Y2RuCd in P4/mmm; phonons alone in r²SCAN, at 300 K; mean free path of electrons at 300 K in r2SCAN, with any correction for spin-orbit coupling: 6.8 nm; phonon-limited resistivity at 300 K in r2SCAN, with any correction for spin-orbit coupling: 20.02 μΩ cm
orthorhombic Ta₃Mo in Cmmm, no. 65; the Boltzmann equation for a metal (on r²SCAN's electron-phonon coupling, with PBEsol's spin-orbit correction); mean free path of electrons at 300 K in r2SCAN, with any correction for spin-orbit coupling: 4.8 nm; phonon-limited resistivity at 300 K in r2SCAN, with any correction for spin-orbit coupling: 14.48 μΩ cm; resistivity at 300 K of a square wire 8 nm wide in r2SCAN, with any correction for spin-orbit coupling: 18.0 μΩ cm; Drude lifetime of the electrons at 300 K in r2SCAN, with any correction for spin-orbit coupling: 6.6 fs; ratio of the highest to the lowest resistivity by direction: 1.38; phonon-limited resistivity at 300 K along the best direction: 12.08 μΩ cm